compound	symmetry	case	functional	result
RbCa2La2BiFe2TiO12	P-1	-	DFT (r2SCAN)	shear modulus 45 GPa; Young's modulus 110 GPa
Be4BO4N	No. 160	Cl_O	the study of a defect in HSE06 (with r2SCAN's lattice and size correction)	Cl's donor level below the conduction-band bottom, by HSE06 1.11 eV; defect's acceptor level by HSE06, above the valence-band top 5.92 eV; defect's deepest level by HSE06, from the nearer band edge 1.11 eV
Li18Cd11Sn10S38	P1	-	DFT (r2SCAN)	net magnetic moment 0.00 μB/atom
Cs2Ga2O(BO3)2	No. 20	-	DFT (r2SCAN)	bulk modulus 33 GPa
Cu15O14(O2)	P-1	-	r2SCAN+U+rVV10	largest atomic moment 0.65 μB; magnetisation 0.00 T; lead of parallel spins over the best other order -56 meV per magnetic atom
TiRh3Al2	No. 129	-	DFT (r2SCAN)	formation energy -1.10 eV/atom
TiNi4Ga3	No. 166	-	DFT (r2SCAN)	bulk modulus 177 GPa
Cs3CaH5	No. 71	-	r2SCAN+rVV10	volume 24.7 Å³/atom
Sc2AuB3	No. 164	-	DFT (r2SCAN)	shear modulus 108 GPa; Young's modulus 264 GPa
Tl3SbS3(01-12) slab	No. 160	-	r2SCAN+rVV10	surface energy 0.30 J/m2
Y(BF4)3	No. 152	-	DFT (r2SCAN)	volume 16.9 Å³/atom
AlV4O8	No. 160	element: Li	the filling of voids (a learned potential's choice of filling)	Li atoms taken up per formula unit 1